Simulation summary

[GW (G0W0@LDA)] trigonal KTlI₂ (P3̄m1, #164): calculated minimum direct band gap = 4.385 eV